Computed values

crystal; space group; theory; remark; result
ZnPdF5; C2/c; DFT (r2SCAN); -; electron band mass 1.80 m_e
tetragonal NaSr2CmTi4O12; No. 111; r2SCAN shifted to the HSE06 gap; -; "refractive index in the long-wavelength limit 2.26; high-frequency relative permittivity 5.12; real refractive index (589 nm) 2.36; optical anisotropy Δn in the long-wavelength limit 0.016; birefringence Δn at 589 nm 0.016; νd 18"
tetragonal AlTh2H4; No. 140; DFT (r2SCAN); metallic, and in good metals electrons carry most of the heat; "bulk-to-shear modulus ratio 1.47; vl 4.72 km/s; transverse speed of sound 2.82 km/s; mean acoustic wave velocity 3.12 km/s; T_Debye 389 K; κ_min 1.0 W m-1 K-1"
Sc3PdAu2In3; P-62m; DFT (r2SCAN); -; "reflectance at 450 nm 46 %; reflectance at 550 nm 56 %; reflectance at 633 nm 57 %; reflectance at 650 nm 57 %"
orthorhombic ZnIr3B2; No. 51; DFT (r2SCAN); -; ΔHf -0.29 eV atom⁻¹
orthorhombic CrSO4; No. 63; r2SCAN+U; -; "chromium electric field gradient (Vzz) 8.10 ×10²¹ V/m²; asymmetry parameter of the electric field gradient at Cr 0.17; magnitude of e²qQ/h at the Cr site 29.4 MHz; highest NQR transition frequency for Cr 14.8 MHz; sulfur electric field gradient (Vzz) 0.79 ×10²¹ V/m²; asymmetry parameter of the electric field gradient at S 0.42"
tetragonal PaKRb2F8; No. 119; DFT (r2SCAN); -; "first-neighbor distance r(Pa–F) 2.22 Å; first-neighbor distance r(K–F) 2.76 Å; first-neighbor distance r(Rb–F) 2.79 Å"
tetragonal Fe2ErGe2; No. 139; DFT (r2SCAN); metallic, and in good metals electrons carry most of the heat; "bulk-to-shear modulus ratio 2.04; vl 4.73 km/s; transverse speed of sound 2.58 km/s; mean acoustic wave velocity 2.88 km/s; T_Debye 337 K; κ_min 0.85 W m-1 K-1"
orthorhombic CdLuRbTe3; No. 63; r2SCAN+rVV10; -; computed direct band gap with SOC 1.61 eV
SrYNi2Ge4; Amm2; DFT (r2SCAN); -; "reflectance at 450 nm 40 %; reflectance at 550 nm 44 %; reflectance at 633 nm 43 %; reflectance at 650 nm 44 %"
orthorhombic Pt2W; No. 71; DFT (r2SCAN); -; "tungsten 5d occupation number per atom 4.9; occupied W 5d band center relative to the Fermi level -3.46 eV; platinum 5d occupation number per atom 8.8; occupied Pt 5d band center relative to the Fermi level -4.29 eV"
NaYGeCl6; P-31c; r2SCAN+rVV10 shifted to the HSE06 gap; -; "n⊥c (λ = 589 nm) 1.95; refractive index at 589 nm for light polarized along c 1.88"
orthorhombic Ag5F; No. 65; DFT (r2SCAN); -; "reflectance at 450 nm 37 %; reflectance at 550 nm 51 %; reflectance at 633 nm 69 %; reflectance at 650 nm 71 %"
orthorhombic Co5Mn6Ge; No. 65; DFT (r2SCAN); -; "first-neighbor distance r(Mn–Co) 2.45 Å; first-neighbor distance r(Mn–Ge) 2.55 Å"
Cs3ScF6; P4/mnc; DFT (r2SCAN); -; "scandium electric field gradient (Vzz) 0.48 ×10²¹ V/m²; asymmetry parameter of the electric field gradient at Sc 0.00; magnitude of e²qQ/h at the Sc site 2.57 MHz; highest NQR transition frequency for Sc 0.551 MHz"
tetragonal RaHAt; No. 129; r2SCAN+rVV10; -; ΔHf -1.26 eV atom⁻¹